DFT results

- Sr2MgWO6 in C2/m: r²SCAN effective electron mass in the b direction 1.1 m_e, me*[001] 1.1 m_e, electron effective mass m* parallel to the reciprocal axis a* 2.5 m_e
- YbMnF6 in #2: r²SCAN+U effective electron mass at 5° to the b* axis 4.7 m_e